Computed values

r²SCAN on r²SCAN+rVV10 geometries gives a surface Si atom (bonded to 3 O, and to N of the adsorbate; 1.4 Å below the adsorbate-free surface's top heavy atom) beside reacted Mo(NMe2)4 (split into C6H18MoN3 (on O) and C2H6N (on Si)) on dried amorphous SiO2 substrate with exposed, strained silicon sites and 1.4 × 10¹⁴ free OH groups per cm² (adsorbed at a surface density of 0.69 × 10¹⁴ per cm²) (remark: one small patch, and a learned potential made the glass; the surface is metastable, as it has a lower form; other products may be lower; less sure, as electrons probably drifted into a level that the hole pulls down) a Bader charge of Si (with the core hole, counting its charge) of 3.35 e.

r²SCAN on r²SCAN+rVV10 geometries gives a surface Si atom (bonded to 3 Si, and to N of the adsorbate; level with the adsorbate-free surface's top heavy atom) beside the adsorbed product of the step Si-H* + Hf(NEtMe)4 → Si-NEtMe* + HfH(NEtMe)3 on (2×1)-reconstructed Si(100) surface with each dimer atom capped by one H (adsorbed at a surface density of 0.85 × 10¹⁴ per cm²) (remark: the product may have lower forms) a Bader charge of Si (ground state) of 0.92 e and a Bader charge of Si (with the core hole, counting its charge) of -0.27 e.

r²SCAN on r²SCAN+rVV10 geometries gives a surface Si atom (bonded to 3 Co, and to N of the adsorbate; 0.2 Å above the adsorbate-free surface's top heavy atom) beside intact adsorbed Co(CO)3(NO) on bare CoSi2(111), ending in a Si-Co-Si trilayer (coverage 0.91 per nm²) (remark: at best metastable, as a reacted form is lower) a Bader charge of Si (ground state) of 0.99 e and a Bader charge of Si (with the core hole, counting its charge) of 0.25 e.

r²SCAN on r²SCAN+rVV10 geometries predicts that a surface Si atom (bonded to 3 N, and to Cl of the adsorbate; 0.3 Å below the adsorbate-free surface's top heavy atom) beside intact adsorbed HCl on clean β-Si3N4(0001) surface (adsorbed at a surface density of 0.67 × 10¹⁴ per cm²) (remark: the surface is metastable, as it has a lower form; at best metastable, as a reacted form is lower) has a Bader charge of Si (ground state) of 2.97 e and a Bader charge of Si (with the core hole, counting its charge) of 2.75 e.